Simulation summary

* amorphous phase of InGaZnO4 (3 K/ps quench), O atom (bonded to 1 In and 2 Ga; 3.22 Å from the defect) at an O vacancy (charge 0; the missing O was bonded to 3 In; nearest metals In at 1.9 Å, In at 2.0 Å, In at 2.1 Å, Zn at 2.9 Å and Ga at 3.4 Å): LAK on r²SCAN geometries (remark: such values missed their lab check; a learned potential made the glass) oxygen-17 quadrupolar coupling C_Q 5.03 MHz